Within DFT-r2SCAN, tetragonal Hf-Fe-Ru-Ga compound HfFeRuGa (space group I4̄m2) is found to have a density of states at the Fermi level of 0.18 per eV per atom.